Calculated properties

Calculations on Bi2SeCl2 (C2/m, #12) with r2SCAN+rVV10 yield a mean Bi Bader volume of 27.7 Å3, a mean Se Bader volume of 29.6 Å3 and a mean Cl Bader volume of 31.5 Å3.
With r²SCAN, we obtain for La2CoIr3Si4 (P-4m2, #115) a mean La Bader volume of 19.4 Å3, a mean Co Bader volume of 14.0 Å3, a mean Ir Bader volume of 23.8 Å3 and a mean Si Bader volume of 12.4 Å3.
Calculations on HoRu4B4 (I4_1/acd, #142) with r²SCAN yield a mean Ho Bader volume of 13.8 Å3, a mean Ru Bader volume of 14.6 Å3 and a mean B Bader volume of 7.8 Å3.
With r2SCAN+U, we obtain for Li6CuF8 (I4/mmm, #139) a mean Li Bader volume of 2.9 Å3, a mean Cu Bader volume of 8.0 Å3 and a mean F Bader volume of 13.7 Å3.